First-principles data

Crystal  Symmetry  Case  Method  Remark  Result
HfSn2SiO6  R3, #146  -2% biaxial strain in the (0001) plane  rVV10  -  energy difference ΔE with respect to the unstrained lattice 9.379 meV per atom; average in-plane stress (tensile positive) -4.880 GPa
GaCuAgIr  F-43m, #216  on the lattice of IrPdCuGa  HSEsol+SOC  -  DOS within ~0.2 eV of EF 0.281 states/eV per atom; average Fermi velocity 8.852 10⁵ m/s
SnAlCuSe4  I-4, #82  -1% biaxial strain in the (001) plane  DFT-HSE06  -  calculated minimum direct band gap 1.748 eV; energy difference ΔE with respect to the unstrained lattice 0.786 meV per atom; average in-plane stress (tensile positive) -0.502 GPa
PtTa2  P4/nmm, #129  -  DFT-PBEsol  -  DOS within ~0.4 eV of EF 0.782 states/eV per atom; maximum zone-centre phonon frequency ω_max of the modelled cell 185.2 cm-1
LaCuSnS3  P21/m  -  DFT-r2SCAN  doubtful: it relaxed to a cell whose proportions differ from the given one's by over 8%  cell volume per atom 25 Å³/atom
SrLiSb  P4/nmm, #129  -  DFT-PBEsol  -  compression modulus 36 GPa
Bi2PdBaO6  R3, #146  -  DFT-PBEsol  -  compression modulus 75 GPa
ZrHfGeP  R3m, #160  -  PET-OMat-S (machine-learned potential)  -  C44 81.94 GPa; Poisson's ratio from the Hill-averaged bulk and shear moduli 0.333; vL (polycrystal) 4.719 km/s; polycrystalline shear wave velocity 2.364 km/s; Debye temperature (elastic) 293.7 K
ZrHfSr2O6  Cm, #8  -  DFT-HSE06  -  calculated energy gap 5.3 eV
MgHg3S4  P3m1  -  DFT-r2SCAN  without LO-TO splitting  highest optical phonon frequency at Γ 347 cm-1
CuAu2Ta  P4mm, #99  -  WC  -  DOS within ~0.2 eV of EF 0.622 states/eV per atom
Zr4Hf  Immm, #71  +1% biaxial strain in the (010) plane  PET-MAD-S 1.6 (machine-learned potential)  without LO-TO splitting  highest optical phonon frequency at Γ 172 cm-1
SnCdLi2Te2Se2  Fmm2, #42  -  MACE-MPA-0 (machine-learned potential)  -  heat of formation -0.7 eV/atom
RbLiCl2  P4/nmm  +1.6% uniaxial strain along [001]  DFT-r2SCAN  -  low-frequency dielectric constant 7
TiGe3C4  P3m1  -  DFT-r2SCAN  -  harmonic average of the effective mass of holes over crystal directions 0.499 m_e
Ag2PtF6  R-3  +1.5% shear strain between [1-100] and [0001]  SG4  -  mean clamped-ion dielectric constant 3.313; direction-averaged n(0) 1.820
PbTlYI6  P312, #149  -  PET-OMat-S (machine-learned potential)  without LO-TO splitting  highest optical phonon frequency at Γ 149 cm-1
V2HfS4  Imma, #74  -  DFT-HSE06  -  maximum local spin moment 2.467 μB
L12 CrPd3  Pm-3m  -1.5% uniaxial strain along [001], other dimensions held  DFT (LDA)  -  DOS within ~0.4 eV of EF 1.198 states/eV per atom; maximum local spin moment 2.814 μB
InAlBAs3  Cm  -  DFT-r2SCAN  -  cell volume per atom 21 Å³/atom
SnHgCu2S4  I-42m, #121  +1.5% biaxial strain in the (001) plane  DFT-r2SCAN  -  cell volume per atom 22 Å³/atom
half-Heusler CoMnTe  -  -  DFT-HSE06  -  heat of formation -0.1 eV/atom
SrBO3  P1, #1  -  DFT-r2SCAN  -  low-frequency dielectric constant 7
elpasolite GaKCs2F6  -  -  DFT-PBEsol  -  cell volume per atom 18 Å³/atom